DFT results

compound  symmetry  functional  density of states within about 0.4 eV of the Fermi level [states/eV per atom]
InAl5N5Sb  P3m1  HSE12s  0.074